Formula; Symmetry; System; lab value; Functional; Remark; Electron band mass [m0]
zircon-type LuVO4; I41/amd; -; -; LDA; -; 1.01
wurtzite BN; -; under biaxial strain of +1.6% in the (11-20) plane; -; PBE+D2; -; 0.43
B2NP; P3m1; under biaxial strain of +1.5% in the (0001) plane; -; LDA; -; 0.41
ordered In0.5Ga0.5N; R-3m; -; -; optB86b-vdW; -; 0.29
N2SiZn; R-3m; +1.6% (0001) biaxial strain, out-of-plane dimension fixed; -; LDA; -; 0.43
BGaNP; P3m1; under biaxial strain of +2.4% in the (0001) plane; -; TPSS; -; 0.21
zinc blende BeTe; -; [111] axis strained uniaxially by -1%; -; PBEsol; -; 0.34
BaBrNSr; P2/m; -; -; PBEsol; doubtful; 0.54
cadmium lead sulfide CdPbS2; P-4m2; -; -; rev-vdW-DF2; -; 0.36
antiperovskite IK3O; -; under 4 GPa; -; PBEsol+D3(BJ); -; 0.32
Zr2N2S; P-3m1; -1% biaxial strain in the (0001) plane; -; PBE; -; 0.42
MgBeSe2; P3m1; -; -; PBEsol; -; 0.21
lithium platinum chloride Li2PtCl6; Fm-3m; -; -; PBEsol; -; 0.51
ordered Sc0.5Al0.5N; P3m1; -4.5% (0001) biaxial strain, out-of-plane dimension fixed; -; LAK; -; 0.82
B3InN4; P-43m; -; -; PBEsol; -; 0.93
ordered Na0.25Li0.75I; Pm-3m; -; -; PBEsol; -; 0.29
RbYS2; R-3m; -; -; GLLB-SC; -; 0.59
LiN2P; I-42d; -; -; revPBE; -; 0.46
CMgN2; R-3m; -; -; BLYP; -; 0.92
cubic AlSb; -; sheared by +1.8% between the [001] and [110] axes; unstrained AlSb (F-43m): electron mass = 0.3 m_e (mean value); PBE; -; 0.17
antifluorite Li2Te; Fm-3m; +1.2% uniaxial strain along [111]; -; PBE+D3; doubtful; 0.31
sodium niobium nitride NaNbN2; R-3m; -; -; PBEsol; -; 0.60
cubic CdTe; -; under biaxial strain of +2.4% in the (001) plane; unstrained CdTe (F-43m): electron mass = 0.11 m_e (298 K); PBE+D3(BJ)+SOC; -; 0.04
indium gallium nitride In2GaN3; Immm; with the lattice vectors of Sc2GaN3; -; vdW-DF-cx; -; 0.27
SiGeO4; I41md; -; -; r2SCAN; -; 0.36
zinc-blende ZnS; F-43m; at 7.5 GPa; ZnS (cubic, F-43m) at ambient pressure: electron mass = 0.34 m_e; PBEsol; -; 0.18
ordered AlAs0.5Sb0.5; P-4m2; under 2 GPa; -; WC; -; 0.15
alpha-LiAlO2; R-3m; +1.6% biaxial strain in the (11-20) plane, other dimensions held; -; PBEsol; -; 0.50
scandium aluminum nitride ScAl2N3; P3m1; -; -; PBEsol; -; 1.04
InAl2P2As; I-4m2; on the lattice of GaAl2P2As; -; LDA; -; 0.31
AlBPSb; P3m1; -; -; rSCAN; -; 0.27
lithium lead oxide Li8PbO6; R-3; -; -; PBE; -; 0.68